First-principles data

- reaction of Si(NH₂)₂F-NHSiH₃ (SiN cluster model) with liquid water to break the Si-N bond, associative mechanism, in pure water, 6 extra water molecules treated explicitly: LC-ωPBE-D3(BJ)/SMD//B3LYP-D4 (remark: this method missed its lab check; the change with temperature is unreliable; ωB97M-V's Si-N barriers are far below those from measured etch rates) log10 of the Eyring rate per bond in s⁻¹ (80 °C, in pure water) 3.4, log10 of the Eyring rate per bond in s⁻¹ (160 °C, in pure water) 3.1